DFT results

compound; space group; functional; result; observed
Pd8GaGe2; C2/m; DFT (r2SCAN); "single-crystal elastic constant C44 43.4 GPa; single-crystal elastic constant C55 25.6 GPa; single-crystal elastic constant C66 38.6 GPa; single-crystal elastic constant C15 -14.5 GPa; single-crystal elastic constant C25 11.4 GPa; single-crystal elastic constant C35 4.0 GPa"; -
MnVTe4; No. 10; r2SCAN+rVV10; single-crystal elastic constant C46 0.6 GPa; -
Ni3Au2Zn4; No. 12; DFT (r2SCAN); "single-crystal elastic constant C44 72.8 GPa; single-crystal elastic constant C55 41.0 GPa; single-crystal elastic constant C66 71.0 GPa; single-crystal elastic constant C15 25.8 GPa; single-crystal elastic constant C25 -3.3 GPa; single-crystal elastic constant C35 -19.3 GPa"; -
La4Pd3Cu; No. 25; DFT (r2SCAN); "single-crystal elastic constant C44 23.3 GPa; single-crystal elastic constant C55 10.5 GPa; single-crystal elastic constant C66 17.3 GPa"; -
La2SnTe5; Pbam; r2SCAN+rVV10; "single-crystal elastic constant C44 37.2 GPa; single-crystal elastic constant C55 14.6 GPa; single-crystal elastic constant C66 15.8 GPa"; -
HfTiTe4; No. 10; r2SCAN+rVV10; "single-crystal elastic constant C11 80.3 GPa; single-crystal elastic constant C12 17.5 GPa; single-crystal elastic constant C13 13.1 GPa; single-crystal elastic constant C22 81.8 GPa; single-crystal elastic constant C23 12.9 GPa; single-crystal elastic constant C33 33.0 GPa"; -
FeGe2; No. 140; DFT (r2SCAN); "single-crystal elastic constant C11 277 GPa; single-crystal elastic constant C12 26.4 GPa; single-crystal elastic constant C13 44.3 GPa; single-crystal elastic constant C33 275 GPa; single-crystal elastic constant C44 59.5 GPa; single-crystal elastic constant C66 107 GPa"; C11 = 244.4 GPa (single crystal, 293 K), C12 = 67 GPa (single crystal, 293 K), C33 = 249.4 GPa (single crystal, 293 K), C44 = 57 GPa (single crystal, 293 K), C66 = 88.7 GPa (single crystal, 293 K)
Pd3Pb2As; Cmc21; DFT (r2SCAN); "single-crystal elastic constant C11 141 GPa; single-crystal elastic constant C12 76.8 GPa; single-crystal elastic constant C13 75.5 GPa; single-crystal elastic constant C22 138 GPa; single-crystal elastic constant C23 84.5 GPa; single-crystal elastic constant C33 132 GPa"; -
C9H7N7; No. 7; r2SCAN+rVV10; "single-crystal elastic constant C44 24.6 GPa; single-crystal elastic constant C55 7.2 GPa; single-crystal elastic constant C66 5.6 GPa; single-crystal elastic constant C15 -0.5 GPa; single-crystal elastic constant C25 -4.4 GPa; single-crystal elastic constant C35 -8.2 GPa"; -
Ca3Zn4Ge4; No. 71; DFT (r2SCAN); "single-crystal elastic constant C11 100 GPa; single-crystal elastic constant C12 25.1 GPa; single-crystal elastic constant C13 27.0 GPa; single-crystal elastic constant C22 150 GPa; single-crystal elastic constant C23 37.5 GPa; single-crystal elastic constant C33 156 GPa"; -
BaTeF6; No. 43; DFT (r2SCAN); "single-crystal elastic constant C44 17.9 GPa; single-crystal elastic constant C55 20.5 GPa; single-crystal elastic constant C66 11.2 GPa"; -
YScAg4; No. 12; DFT (r2SCAN); "single-crystal elastic constant C44 64.8 GPa; single-crystal elastic constant C55 37.9 GPa; single-crystal elastic constant C66 44.6 GPa; single-crystal elastic constant C15 4.6 GPa; single-crystal elastic constant C25 -7.3 GPa; single-crystal elastic constant C35 9.8 GPa"; -